Relaxed structures from a DFT study of the aqueous cleavage of the Ge-O bond of Ge(OH)3-OSiH3 (a cluster model of SiGe's oxide) by HF2⁻; 1 further explicit water

They can include metastable forms and fragments. Learned potentials proposed many of the starting structures.

The reactants' complex (2 F, 1 Ge, 9 H, 5 O and 1 Si atoms, charge -1, singlet), relaxed in B3LYP-D4 in a continuum of water:
18
pbc="F F F"
O 0.206 1.108 0.882
Ge -0.274 -0.515 0.356
O -1.998 -0.625 -0.053
O 0.748 -1.127 -0.958
O -0.06 -1.58 1.742
Si 0.678 -1.523 3.219
F 0.034 0.461 -2.991
F -2.237 0.181 -2.677
O 0.622 2.531 -1.398
H 0.388 1.69 0.095
H -2.169 -0.338 -0.98
H 0.579 -0.605 -1.783
H 2.097 -1.111 3.08
H -0.02 -0.567 4.112
H 0.606 -2.887 3.792
H -1.2 0.318 -2.855
H 0.45 1.812 -2.054
H 1.55 2.776 -1.53

The products' complex (2 F, 1 Ge, 9 H, 5 O and 1 Si atoms, charge -1, singlet), relaxed in B3LYP-D4 in a continuum of water:
18
pbc="F F F"
O 1.693 1.487 -2.792
Ge 0.791 0.5 -1.595
O 1.427 -1.063 -0.982
O -0.801 1.082 -0.949
O -1.514 -0.088 1.362
Si -1.624 -1.741 1.358
F -0.049 -0.385 -2.973
F 1.629 1.426 -0.185
O 0.834 1.124 2.432
H 2.268 2.116 -2.329
H 1.95 -0.915 -0.178
H -1.507 0.844 -1.573
H -2.529 -2.117 2.468
H -0.297 -2.37 1.582
H -2.172 -2.225 0.066
H 1.194 1.271 1.533
H -0.025 0.694 2.248
H -1.267 0.361 0.507

An intermediate (2 F, 1 Ge, 9 H, 5 O and 1 Si atoms, charge -1, singlet), relaxed in B3LYP-D4 in a continuum of water:
18
pbc="F F F"
O -0.823 -1.594 -0.775
Ge 0.442 -0.192 -0.942
O -0.86 0.994 -1.36
O 1.301 -1.111 -2.228
O 0.851 -0.423 0.789
Si 1.881 0.408 1.771
F -2.367 -1.633 1.038
F 1.721 1.186 -1.069
O -2.635 1.162 0.826
H -1.287 -1.781 -1.606
H -0.462 1.861 -1.539
H 2.052 -0.59 -2.551
H 1.746 -0.198 3.12
H 1.528 1.847 1.861
H 3.293 0.279 1.335
H -1.687 -1.618 0.237
H -2.656 0.211 1.045
H -2.037 1.191 0.047
